Computed values

Crystal; Space group; Case; Functional; Remark; Result
RbTiO(PO4); Pna21; interstitial O; r2SCAN with HSE06 band edges; -; "unpaired electrons (charge +3) 1; unpaired electrons (charge +2) 2; unpaired electrons (charge +1) 1; unpaired electrons (charge 0) 0.00; unpaired electrons (charge -2) 0.00"
Sr7Hf(BO3)6; R-3; interstitial O; r2SCAN with HSE06 band edges; further charges may be stable; "zero phonon line (electron capture at charge -1) 3.44 eV; relaxation energy (electron capture at charge -1) 2.01 eV; emission peak if radiative (electron capture at charge -1) 1.43 eV; emission width at 300 K (electron capture at charge -1) 0.94 eV"
Sr5Mo2N7; P-1; (111) surface, ending in Sr over Sr and N; r2SCAN; The ionisation energy lies outside the usual range, so it may be wrong; surface energy 0.8 J/m2
ZnAl2S4; Fd-3m; Li on Zn's site; HSE06; -; "transition level above valence band (+1/-1) 0.50 eV; transition level below conduction band (+1/-1) 2.93 eV"
Mn2Co3Al; Cmmm; neutral Mn vacancy, Mn-rich; r2SCAN; ends as Co on Mn's site beside a vacancy of Co; formation energy 1.9 eV
InSbSe; Pm; Cl substituting for Se, 1b position, fractional coordinates 0.08, 0.5, 0.81; HSE06; -; "transition level above valence band (+1/-1) 1.11 eV; transition level below conduction band (+1/-1) 0.25 eV"
Y0.75La0.25CoO3; Pnma; random alloy; r2SCAN+U; -; volume 11 Å³/atom
Ca2BaTe3(10-11) slab; P-3m1; half a plane of Te termination above Ca, Te and Ba, from the bulk band edges; HSE06; -; electron affinity 3.0 eV
Al2Zn2Ba(001) slab; I4/mmm; half a plane of Ba termination above Zn; r2SCAN; -; work function 1.6 eV
RuSrO3; R-3c; isolated Al impurity; r2SCAN; it replaces Ru; "heat of solution at saturation 0.12 eV; change of volume -6.9 Å³ per solute atom"
Mg2SrN2(10-10) slab; P-3m1; half a plane of Sr termination above MgN; r2SCAN; -; "empty surface states below conduction bottom 1.35 eV; tensile surface stress averaged over directions -0.1 N/m"
GaIn2F5; C2/c; H interstitial, growth conditions most conducive to defect formation; r2SCAN+rVV10 with HSE06 band edges; -; "formation energy with Fermi level at valence band top (charge +1) 0.15 eV; formation energy with Fermi level at valence band top (charge -1) 2.93 eV"
ZnRh2YCa(001) slab; Imm2; Y termination above Rh2Zn; r2SCAN; -; work function 2.5 eV
zinc-blende SiGe; -; Ge vacancy next to a Ge vacancy, chemically ordered alloy; r2SCAN; "v_Ge–v_Ge(-1) can rearrange into a lower defect; v_Ge–v_Ge(-2) can rearrange into a lower defect; a lower state of v_Ge–v_Ge(-2) may be missing"; transition level above valence band (-1/-2) 0.46 eV
SrCuO2; Cmcm; (111) surface, ending in O over Cu, from the bulk band edges; r2SCAN; -; electron affinity 2.9 eV
ZnMg3O4(201) slab; Cmmm; ZnMg3O4 termination above ZnMg3O4; r2SCAN; -; surface energy 1.0 J/m2